According to DFT-PBE, Sn substituting for In (next to 1 As and 3 Sb) in In2AlAsSb2 (P3m1) (1 in 8) has an a-axis lattice constant of 4.510 Å, a c-axis length of 11.04 Å, an average bond length at the dopant site (4 nearest neighbors) of 2.818 Å and a relative variation of the volume per atom of 1.057 %.
At the DFT-PBEsol level, the Sn_Al defect in D019 YAl₃ (P6₃/mmc) (sublattice concentration 1/18) shows an a-axis lattice constant of 6.257 Å, a c-axis length of 4.600 Å, an average bond length at the dopant site (12 nearest neighbors) of 3.046 Å and a relative variation of the volume per atom of 1.418 %.